Computed values

We ran r2SCAN on Ni₁₅Al₄Ge (space group P4/mmm, no. 123) and found that its mean Bader basin volume (Ni) is 12.5 Å³, its mean Bader basin volume (Al) is 5.0 Å³ and its mean Bader basin volume (Ge) is 12.3 Å³. We ran r2SCAN+rVV10 on PbHCl₃ (space group P-1, no. 2) and found that its nearest neighbours (H–Cl) is 1.33 Å and its nearest neighbours (Pb–Cl) is 2.71 Å. When BaLaMg₁₀ (space group Pmmm, no. 47) is calculated with r2SCAN, the wavelength (dip in reflectance) is 570 nm and the reflectance (dip in reflectance) is 65 %. When Tl₄OSe (space group P2₁/m, no. 11) is calculated with r2SCAN+rVV10, the volume is 28.6 Å³/atom. When La₂Au₄Zn₃In (space group P-4m2, no. 115) is calculated with r2SCAN, the electrons per atom (filled shells, Zn 3d) is 10, the band centre from the Fermi level (filled shells, Zn 3d) is -7.44 eV, the electrons per atom (filled shells, In 5s) is 1.4, the band centre from the Fermi level (filled shells, In 5s) is -5.76 eV, the electrons per atom (filled shells, In 5p) is 2.7 and the band centre from the Fermi level (filled shells, In 5p) is -2.77 eV. When RaTeO₃ (space group P2₁/m, no. 11) is calculated with HSE06, the theoretical band gap is 4.07 eV. We ran r2SCAN+rVV10 on 1T-PtSe₂ and found that its bulk modulus is 46 GPa. We ran r2SCAN on Li₃SrMnN₃ (space group R-3, no. 148) and found that its mean Bader basin volume (Li) is 3.1 Å³, its mean Bader basin volume (Sr) is 16.9 Å³, its mean Bader basin volume (Mn) is 10.8 Å³ and its mean Bader basin volume (N) is 18.6 Å³. When BiZrNbO6 (space group P-31c) is calculated with r2SCAN shifted to the HSE06 gap with spin–orbit coupling, the refractive index at long wavelengths is 2.33, the electronic permittivity is 5.44, the refractive index at 589 nm is 2.45, the birefringence at long wavelengths is 0.068, the birefringence at 589 nm is 0.061 and the Abbe number is 15. We ran r2SCAN on Hf4GaC2S (space group P-6m2) and found that its plasma frequency is 3.38 eV, its rms Fermi velocity is 6.01 ×10⁵ m/s, its resistivity times mean free path is 26.2 ×10⁻¹⁶ Ω m², its lowest plasma frequency is 2.17 eV, its highest plasma frequency is 3.85 eV and its resistivity times mean free path along best axis is 20.6 ×10⁻¹⁶ Ω m². We ran r2SCAN on LiAl(SeO₄)₂ (space group C2/m, no. 12) and found that its volume is 11.6 Å³/atom. When La₂ZnVO₆ (space group P2₁/c, no. 14) is calculated with r2SCAN+U, the electrons per atom (filled shells, La 5d) is 1.1, the band centre from the valence band top (filled shells, La 5d) is -3.99 eV, the electrons per atom (filled shells, La 4f) is 0.2, the band centre from the valence band top (filled shells, La 4f) is -2.98 eV, the electrons per atom (filled shells, Zn 3d) is 9.9 and the band centre from the valence band top (filled shells, Zn 3d) is -5.59 eV.